DFT results

## PbTiO3 (Imma)
PBEsol results
calculated E_gap: 1.47 eV